Calculated properties

With PBE+D3, we obtain for the (11-20) surface plane of rhombohedral ordered AlP0.5As0.5 (#160) (7.9 Å thin film) a theoretical smallest valence-to-conduction band gap at the same k-point of 1.499 eV.